TiZrCa2O6 (space group P4mm) was studied in SevenNet-0 (machine-learned potential) (remark: doubtful: it relaxed to a cell whose proportions differ from the given one's by over 8%; without LO-TO splitting), where its highest optical phonon frequency at Γ equals 783 cm^-1.
Within DFT (LDA), wurtzite BeSe is found to have a compression modulus of 85 GPa. As measured, BeSe (F-43m) has a bulk modulus of 92.2 GPa.
Within DFT (PBEsol), InSc3N4 (space group C2/c) is found to have an enthalpy of formation of -1.50 eV atom⁻¹.
InAlN2 (space group P3m1) (+2% biaxial strain in the (0001) plane) was studied in GW (G0W0@PBE), where its theoretical band gap equals 1.72 eV. In experiments on Al0.5In0.5N (alloy, wurtzite, P63mc), the optical gap is 2.56 eV (film, sputtered on sapphire, degenerate n-type 10^20-10^21 cm-3, Burstein-Moss shifted).
ZnMgO2 (space group P-6m2) (-2.25% biaxial strain in the (10-10) plane, other dimensions held) was studied in DFT (PBEsol), where its hole effective mass mh* harmonically averaged over directions equals 0.994 mₑ, its E(ε) − E(0) equals 12.04 meV atom⁻¹ and its average of the two in-plane principal stresses (tension taken as positive) equals -7.758 GPa.
In2Te3 (space group C2/m) was studied in PBE+D3(BJ), where its ρ_calc equals 6.595 g/cm3, its average distance from each atom to its closest neighbor equals 2.909 angstrom, its unit-cell edge length a equals 16.41 angstrom, its length of lattice vector b equals 4.202 angstrom, its lattice parameter c equals 8.980 angstrom and its β (conventional cell) equals 95.20 degrees. In the lab, In2Te3 (sphalerite, F-43m) shows a density of 5.8 g/cm³ (high-temperature form).
TaSbO5 (space group P2/m) (+2.4% biaxial strain in the (001) plane, other dimensions held) was studied in PET-MAD-S 1.6 (machine-learned potential), where its E(ε) − E(0) equals 22.19 meV atom⁻¹ and its average of the two in-plane principal stresses (tension taken as positive) equals 11.61 GPa.
antifluorite Li2S (space group Fm-3m) (+1% biaxial strain in the (001) plane) was studied in AM05, where its low-frequency dielectric constant equals 7.8.
Al2Sc (space group Fd-3m) (on the lattice of YAl2) was studied in PET-OMAD-S (machine-learned potential), where its longitudinal sound velocity vl (polycrystalline) equals 6.435 km/s, its aggregate shear-wave velocity VS equals 3.981 km/s and its Debye temperature derived from elastic moduli equals 483.4 K.
Zn3Mg2O5 (space group Imm2) (+3.6% biaxial strain in the (010) plane) was studied in revPBE+D3(BJ), where its theoretical Eg^dir equals 1.413 eV. In the lab, Zn0.6Mg0.4O (alloy, wurtzite, P63mc) shows an optical gap of 4.35 eV (film, 298 K, approximate, excitonic absorption edge, barrier layers, optical transmittance).
Within GLLB-SC, ScAlSi2O7 (space group C2) (+0.75% biaxial strain in the (100) plane) is found to have a hole effective mass mh* harmonically averaged over directions of 2.856 mₑ.
Within DFT (LDA), InH2F (space group P4/mmm) (+0.75% uniaxial strain along [001]) is found to have a density of states within about 0.2 eV of the Fermi energy of 0.070 states/eV per atom, an E(ε) − E(0) of 0.673 meV atom⁻¹ and an axial stress under uniaxial loading (tensile positive) of 1.870 GPa.
TiZrPb2O6 (space group Pmm2) (+1.6% biaxial strain in the (001) plane) was studied in DFT (LDA), where its theoretical band gap equals 2.24 eV.
Within DFT (r2SCAN), Nb5W3 (space group Cmm2) is found to have a density of states within about 0.2 eV of the Fermi energy of 0.882 states/eV per atom.
Hg5Se2Te3 (space group R3m) was studied in DFT (PBE), where its volume equals 34.3 Å³ per atom.
Cu3Ni (space group Cmmm) (at 4.5 GPa) was studied in DFT (r2SCAN), where its unit-cell edge length a equals 2.647 angstrom, its length of lattice vector b equals 4.063 angstrom, its lattice parameter c equals 8.142 angstrom, its ρ_calc equals 9.454 g/cm3, its average distance from each atom to its closest neighbor equals 2.412 angstrom and its shortest bond length from Ni to its first coordination sphere equals 2.408 angstrom.